r2SCAN meta-GGA predicts that the zirconium-vacancy pair (Zr_Ga–v_Ga) in β-Ga2O3 (C2/m, #12) (on the Ga site with 4 O neighbours at a mean 1.84 Å and the Ga site with 4 O neighbours at a mean 1.84 Å, net spin 1 μB at charge -1 and 0 μB at charge -2, in a metastable form at charge -1) (remark: it has rearranged away from the named sites; one charge is never the lowest (negative U)) has a mass-weighted displacement ΔQ between the charge states (-1/-2) of 2.39 amu^½ Å and a largest displacement of an atom between the charge states (-1/-2) of 0.12 Å.
HSE06 hybrid DFT gives arsenic substituting for oxygen in baddeleyite (ZrO2) (on the O site with 3 Zr neighbours at a mean 2.09 Å, net spin 1 μB at charge +6 and 0 μB at charge +5, in a metastable form at charge +6) (remark: it has rearranged away from the named sites; one charge is never the lowest (negative U); an unsure charge correction) a mass-weighted displacement ΔQ between the charge states (+6/+5) of 2.38 amu^½ Å and a largest displacement of an atom between the charge states (+6/+5) of 0.16 Å.
HISS gives Ca on Ga's site next to Si on Ga's site in wurtzite GaN (P63mc) (net spin 1 μB at charge +1 and 0 μB at charge 0) a mass-weighted displacement ΔQ between the charge states (+1/0) of 2.00 amu^½ Å and a largest displacement of an atom between the charge states (+1/0) of 0.13 Å.
DD-r2SCAN predicts that magnesium substituting for aluminum in θ-Al2O3 (on the Al site with 6 O neighbours at a mean 1.93 Å, net spin 2 μB at charge +1 and 1 μB at charge 0) has a mass-weighted displacement ΔQ between the charge states (+1/0) of 1.73 amu^½ Å and a largest displacement of an atom between the charge states (+1/0) of 0.19 Å.
HSE06 hybrid DFT predicts that Ba on Hf's site next to a vacancy of O in monoclinic HfO2 (P21/c) (on the O site with 3 Hf neighbours at a mean 2.08 Å, net spin 0 μB at charge 0 and 1 μB at charge -1) has a mass-weighted displacement ΔQ between the charge states (0/-1) of 4.15 amu^½ Å and a largest displacement of an atom between the charge states (0/-1) of 0.39 Å.
DD-r2SCAN predicts that Al on Ga's site next to a vacancy of Ga in InGaZnO4 (P2/m) (with its cations ordered, net spin 1 μB at charge -2 and 0 μB at charge -3, in a metastable form at charge -3) has a mass-weighted displacement ΔQ between the charge states (-2/-3) of 4.76 amu^½ Å and a largest displacement of an atom between the charge states (-2/-3) of 0.35 Å.
r2SCAN meta-GGA predicts that Ag on Zn's site next to a vacancy of O in wurtzite ZnO (P63mc) (net spin 1 μB at charge +2 and 0 μB at charge +1) (remark: one charge would lose its carrier to a band) has a mass-weighted displacement ΔQ between the charge states (+2/+1) of 8.73 amu^½ Å and a largest displacement of an atom between the charge states (+2/+1) of 0.77 Å.
HISS gives nitrogen substituting for oxygen in quartz-type GeO2 (net spin 2 μB at charge +1 and 1 μB at charge 0) (remark: the same atoms are lower as another defect) a mass-weighted displacement ΔQ between the charge states (+1/0) of 4.09 amu^½ Å and a largest displacement of an atom between the charge states (+1/0) of 0.39 Å.
DD-r2SCAN gives Tc on Mg's site in MgO (Fm-3m) (net spin 2 μB at charge +3 and 3 μB at charge +2) a mass-weighted displacement ΔQ between the charge states (+3/+2) of 1.06 amu^½ Å and a largest displacement of an atom between the charge states (+3/+2) of 0.09 Å.
HSE06 hybrid DFT gives O-vacancy defect near the interface between SiO2 and Ge(001) (2.8 Å into the amorphous SiO2 from interface 2, at a site bonded to 2 Si) (remark: one site in one model; one charge is only metastable; not converged with the cell's size; this method missed its lab check; includes rebonding) a mass-weighted displacement ΔQ between the charge states (+2/0) of 15.6 amu^½ Å.
HSE06 hybrid DFT gives interstitial hydrogen near the Si(001)/SiO2 interface (model 2) (7.0 Å into the Si from interface 2, bonded to 2 Si at charge +1, bonded to 1 Si at charge -1) (remark: one site in one model; its depth differs with its charge; this method missed its lab check; includes rebonding) a mass-weighted displacement ΔQ between the charge states (+1/-1) of 4.8 amu^½ Å.
HISS predicts that nickel substituting for boron in cubic BAs (net spin 3 μB at charge 0 and 2 μB at charge -1) has a mass-weighted displacement ΔQ between the charge states (0/-1) of 1.89 amu^½ Å and a largest displacement of an atom between the charge states (0/-1) of 0.13 Å.
HSE06 hybrid DFT predicts that O_i near the SiO2/Si3N4 interface (5.8 Å into the amorphous SiO2 from interface 1, bonded to 1 O + 1 Si at charge 0, bonded to 2 Si at charge -2) (remark: one site in one model; a metastable level; its depth differs with its charge; this method missed its lab check; includes rebonding) has a mass-weighted displacement ΔQ between the charge states (0/-1) of 12.3 amu^½ Å.
HSE06 hybrid DFT gives vacant N site near the boundary between Al2SiO5 and GaN(0001) (4.1 Å into the GaN from interface 1, the Ga face, (0001), of GaN against Al2SiO5, at a site bonded to 4 Ga) (remark: one site in one model; this method missed its lab check) a mass-weighted displacement ΔQ between the charge states (+3/+1) of 7.7 amu^½ Å.
DD-r2SCAN predicts that iridium substituting for titanium in rutile (TiO2) (net spin 1 μB at charge 0 and 0 μB at charge -1) (remark: depends on the cell's size) has a mass-weighted displacement ΔQ between the charge states (0/-1) of 1.59 amu^½ Å and a largest displacement of an atom between the charge states (0/-1) of 0.09 Å.
HISS gives titanium substituting for boron in c-BN (net spin 0 μB at charge +1 and 1 μB at charge 0) a mass-weighted displacement ΔQ between the charge states (+1/0) of 0.53 amu^½ Å and a largest displacement of an atom between the charge states (+1/0) of 0.05 Å.
r2SCAN meta-GGA predicts that the phosphorus-vacancy pair (P_Si–v_C) in 4H-SiC (on the hexagonal site of Si and the quasi-cubic site of C, net spin 0 μB at charge +3 and 1 μB at charge +2, in a metastable form at charge +2) (remark: the pair isn't bound at some charges) has a mass-weighted displacement ΔQ between the charge states (+3/+2) of 1.62 amu^½ Å and a largest displacement of an atom between the charge states (+3/+2) of 0.19 Å.
r2SCAN meta-GGA predicts that the germanium-sodium pair (Ge_Si–Na_i) in low quartz (SiO2) (net spin 1 μB at charge 0 and 0 μB at charge -1, in a metastable form at charge 0) (remark: it has rearranged away from the named sites; one charge is never the lowest (negative U)) has a mass-weighted displacement ΔQ between the charge states (0/-1) of 2.92 amu^½ Å and a largest displacement of an atom between the charge states (0/-1) of 0.18 Å.
HSE06 hybrid DFT gives an As vacancy near the interface of Al2O3 on In0.5Ga0.5As(110) (3.1 Å into the In0.5Ga0.5As from interface 1, the upper (110) face of In0.5Ga0.5As against Al2O3, at a site bonded to 2 Ga + 2 In) (remark: one site in one model; one charge is only metastable; not converged with the cell's size; this method missed its lab check; includes rebonding) a mass-weighted displacement ΔQ between the charge states (+3/+1) of 27.3 amu^½ Å.
HSE06 hybrid DFT gives O_i near the SiO2/Si-strained Si0.5Ge0.5(001) interface (1.7 Å into the Si0.5Ge0.5 from interface 1, bonded to 2 Si at charge 0, bonded to 3 Si at charge -2) (remark: one site in one model; one charge is only metastable; its depth differs with its charge; this method missed its lab check; includes rebonding) a mass-weighted displacement ΔQ between the charge states (0/-2) of 18.0 amu^½ Å.
HISS predicts that vanadium substituting for hafnium in tetragonal HfSiO4 (I41/amd, #141) (net spin 1 μB at charge 0 and 2 μB at charge -1) has a mass-weighted displacement ΔQ between the charge states (0/-1) of 2.54 amu^½ Å and a largest displacement of an atom between the charge states (0/-1) of 0.34 Å.
HISS predicts that rhenium substituting for indium in InP (net spin 1 μB at charge +1 and 0 μB at charge 0) has a mass-weighted displacement ΔQ between the charge states (+1/0) of 1.41 amu^½ Å and a largest displacement of an atom between the charge states (+1/0) of 0.04 Å.
HISS predicts that interstitial P in zinc-blende GaP (F-43m) (net spin 1 μB at charge 0 and 0 μB at charge -1) has a mass-weighted displacement ΔQ between the charge states (0/-1) of 7.22 amu^½ Å and a largest displacement of an atom between the charge states (0/-1) of 0.49 Å.
DD-r2SCAN gives nitrogen substituting for oxygen in ordered Hf0.5Zr0.5O2 (Pc, #7) (on the O site with 2 Hf + 2 Zr neighbours at a mean 2.19 Å, net spin 0 μB at charge +7 and 1 μB at charge +6, in a metastable form at charge +6) (remark: it has rearranged away from the named sites; one charge is never the lowest (negative U); an unsure charge correction; a lower structure may be missing) a mass-weighted displacement ΔQ between the charge states (+7/+6) of 2.56 amu^½ Å and a largest displacement of an atom between the charge states (+7/+6) of 0.24 Å.